Computed values

Task: estimate the r²SCAN on HSE06 geometries result for a vacancy of Zn next to interstitial H in wurtzite ZnO [P63mc] (charge +1, spin 1, about Cs symmetry, nucleus: Zn with 4 O at 1.94 to 2.01 Å, 2.01 Å from the atom with the most spin, mean of 2 alike, the higher in isotropic coupling's size of 2 such).
Answer: quadrupole coupling constant of ⁶⁷Zn 13.2 MHz and local spin population from Voronoi analysis 0.012 electrons